DFT results

formula	space group	system	theory	largest spin moment on one atom [μB]
lithium manganese nitride (Li2MnN2)	P-3m1	+1.5% axial strain along [1-100] at fixed cross-section	optB86b-vdW+U	3.326
calcium silver manganese fluoride (CaAgMnF6)	C2/c	-	r²SCAN	3.760